{"compound": "Co4Pd3", "space_group": "C2/m", "system": "(100) surface, 10.4 Å film", "method": "PBEsol", "mean NN distance [Å]": 2.460, "z_max − z_min of the slab's atomic positions [Å]": 9.905, "closest atom–atom distance [Å]": 2.372}
{"compound": "HfPtS4", "space_group": "P2/m", "system": "ultrathin sheet, layer count 1", "method": "PBE+D3(BJ)", "remark": "doubtful: the cell's symmetry or starting geometry may have kept it from a lower structure", "mean NN distance [Å]": 2.447}
{"compound": "Rh2O3(II)-type indium(III) oxide", "system": "(010) surface, film thickness 8.3 Å", "method": "r2SCAN", "mean NN distance [Å]": 2.102, "z_max − z_min of the slab's atomic positions [Å]": 7.702, "closest atom–atom distance [Å]": 2.012}
{"compound": "Mo2Re", "space_group": "Fmmm", "system": "(001) surface, film thickness 6.6 Å", "method": "PBEsol", "mean NN distance [Å]": 2.629, "z_max − z_min of the slab's atomic positions [Å]": 4.244, "closest atom–atom distance [Å]": 2.629}
{"compound": "VMoN2", "space_group": "P-3m1", "system": "(10-10) surface, film thickness 9.6 Å", "method": "r2SCAN", "mean NN distance [Å]": 2.033, "z_max − z_min of the slab's atomic positions [Å]": 8.526, "closest atom–atom distance [Å]": 1.944}
{"compound": "InGa2Sb3", "space_group": "I-4m2", "system": "(100) surface, film thickness 6.6 Å", "method": "r2SCAN", "mean NN distance [Å]": 2.697, "z_max − z_min of the slab's atomic positions [Å]": 5.092, "closest atom–atom distance [Å]": 2.656}
{"compound": "MnCoPd2", "space_group": "Pmmm", "system": "(110) surface, film thickness 8.9 Å", "method": "PBE", "mean NN distance [Å]": 2.568, "z_max − z_min of the slab's atomic positions [Å]": 6.788, "closest atom–atom distance [Å]": 2.401}
{"compound": "ZnBi2Te4", "space_group": "R-3m", "system": "ultrathin sheet, layer count 2", "method": "rev-vdW-DF2", "mean NN distance [Å]": 2.997, "thickness between the outermost atoms [Å]": 24.31, "average layer-to-layer distance [Å]": 13.52}
{"compound": "KC", "space_group": "Immm", "system": "(100) surface, film thickness 11.7 Å", "method": "PBEsol", "mean NN distance [Å]": 2.095, "z_max − z_min of the slab's atomic positions [Å]": 9.301, "closest atom–atom distance [Å]": 1.265}
{"compound": "La4S5O", "space_group": "Cm", "system": "(010) surface, film thickness 8.6 Å", "method": "PBE", "mean NN distance [Å]": 2.601, "z_max − z_min of the slab's atomic positions [Å]": 7.899, "closest atom–atom distance [Å]": 2.010}
{"compound": "Au2AgSn", "space_group": "Cmcm", "system": "(010) surface, film thickness 10.2 Å", "method": "PBEsol", "mean NN distance [Å]": 2.884, "z_max − z_min of the slab's atomic positions [Å]": 8.070, "closest atom–atom distance [Å]": 2.874}
{"compound": "body-centered tetragonal zinc(II) oxide", "system": "(110) surface, film thickness 5.9 Å", "method": "r2SCAN", "mean NN distance [Å]": 1.868, "z_max − z_min of the slab's atomic positions [Å]": 3.816, "closest atom–atom distance [Å]": 1.840}
{"compound": "sphalerite-type cadmium telluride", "system": "(110) surface, film thickness 13.8 Å", "method": "PBEsol", "mean NN distance [Å]": 2.768, "z_max − z_min of the slab's atomic positions [Å]": 11.91, "closest atom–atom distance [Å]": 2.751}
{"compound": "double perovskite Ba2CaOsO6", "system": "(110) surface, film thickness 9.0 Å", "method": "PBE", "mean NN distance [Å]": 2.141, "z_max − z_min of the slab's atomic positions [Å]": 8.379, "closest atom–atom distance [Å]": 1.805}
{"compound": "ilmenite-type LN", "system": "(11-20) surface, film thickness 10.4 Å", "method": "PBEsol", "mean NN distance [Å]": 1.893, "z_max − z_min of the slab's atomic positions [Å]": 10.74, "closest atom–atom distance [Å]": 1.777}
{"compound": "Hg5S3Se2", "space_group": "R3m", "system": "(11-20) surface, film thickness 8.5 Å", "method": "PBEsol", "mean NN distance [Å]": 2.501, "z_max − z_min of the slab's atomic positions [Å]": 7.042, "closest atom–atom distance [Å]": 2.444}
{"compound": "elemental silver (Ag)", "system": "(11-20)-oriented slab, ca. 7 Å thick, outermost silver exchanged for gold", "method": "PBE", "mean NN distance [Å]": 2.805, "thickness between the outermost atoms [Å]": 5.605, "nearest-neighbour separation between a substitutional atom and the host film [Å]": 2.804}
{"compound": "GeSb2Se2Te2", "space_group": "Cm", "system": "ultrathin sheet, layer count 2", "method": "rVV10", "mean NN distance [Å]": 2.863, "thickness between the outermost atoms [Å]": 25.13, "average layer-to-layer distance [Å]": 13.84}
{"compound": "sodium triselenide (Na2Se3)", "space_group": "Cmc2_1", "system": "(110) surface, film thickness 5.8 Å", "method": "PBEsol", "mean NN distance [Å]": 2.614, "z_max − z_min of the slab's atomic positions [Å]": 4.690, "closest atom–atom distance [Å]": 2.405}
{"compound": "Ta2NbC3", "space_group": "I4/mmm", "system": "(001) surface, film thickness 20.2 Å", "method": "PBE", "mean NN distance [Å]": 2.197, "z_max − z_min of the slab's atomic positions [Å]": 18.08, "closest atom–atom distance [Å]": 2.081}
{"compound": "ZrVSi", "space_group": "P4/nmm", "system": "(100) surface, film thickness 11.1 Å", "method": "PBE", "mean NN distance [Å]": 2.588, "z_max − z_min of the slab's atomic positions [Å]": 9.261, "closest atom–atom distance [Å]": 2.499}
{"compound": "Mg2ZnO3", "space_group": "C2/m", "system": "(100) surface, film thickness 6.4 Å", "method": "PBE", "mean NN distance [Å]": 2.122, "z_max − z_min of the slab's atomic positions [Å]": 4.305, "closest atom–atom distance [Å]": 2.100}
{"compound": "fcc Ir", "space_group": "Fm-3m", "system": "(001) surface, 7.7 Å film", "method": "PBEsol", "mean NN distance [Å]": 2.639, "z_max − z_min of the slab's atomic positions [Å]": 5.590, "closest atom–atom distance [Å]": 2.639}
{"compound": "iron(III) oxide (Fe2O3)", "space_group": "R-3c", "system": "(0001) surface, film thickness 4.4 Å", "method": "PBEsol", "remark": "doubtful", "mean NN distance [Å]": 1.781, "z_max − z_min of the slab's atomic positions [Å]": 3.157, "closest atom–atom distance [Å]": 1.758}
{"compound": "Mg3CuCl8", "space_group": "P2/m", "system": "ultrathin sheet, layer count 2", "method": "PBE+D3(BJ)", "mean NN distance [Å]": 2.467, "thickness between the outermost atoms [Å]": 8.625, "average layer-to-layer distance [Å]": 5.842}
{"compound": "Na2Te", "space_group": "Fm-3m", "system": "(111) surface, 12.3 Å film", "method": "LDA", "mean NN distance [Å]": 3.056, "z_max − z_min of the slab's atomic positions [Å]": 10.04, "closest atom–atom distance [Å]": 3.028}
{"compound": "MgZnO2", "system": "(001)-oriented slab, ca. 11 Å thick, outermost zinc exchanged for copper", "method": "PBEsol", "mean NN distance [Å]": 2.101, "thickness between the outermost atoms [Å]": 8.608, "nearest-neighbour separation between a substitutional atom and the host film [Å]": 2.118}
{"compound": "CuInTe2", "space_group": "C2/m", "system": "(010) surface, 6.2 Å film", "method": "PBE", "mean NN distance [Å]": 2.739, "z_max − z_min of the slab's atomic positions [Å]": 5.025, "closest atom–atom distance [Å]": 2.620}
{"compound": "α-chromium metal", "system": "(111) surface, film thickness 4.1 Å", "method": "r2SCAN", "mean NN distance [Å]": 2.156, "z_max − z_min of the slab's atomic positions [Å]": 2.760, "closest atom–atom distance [Å]": 2.093}
{"compound": "MnAsO3", "space_group": "R3m", "system": "(11-20) surface, 5.5 Å film", "method": "PBEsol", "mean NN distance [Å]": 1.827, "z_max − z_min of the slab's atomic positions [Å]": 5.126, "closest atom–atom distance [Å]": 1.789}
{"compound": "ε-cobalt monosilicide", "system": "(001) surface, film thickness 11.0 Å", "method": "PBEsol", "mean NN distance [Å]": 2.291, "z_max − z_min of the slab's atomic positions [Å]": 9.476, "closest atom–atom distance [Å]": 2.266}
{"compound": "tantalum disilicide (TaSi2)", "system": "(0001)-oriented slab, ca. 9 Å thick, outermost silicon exchanged for aluminum", "method": "PBEsol", "mean NN distance [Å]": 2.595, "thickness between the outermost atoms [Å]": 6.930, "nearest-neighbour separation between a substitutional atom and the host film [Å]": 2.693}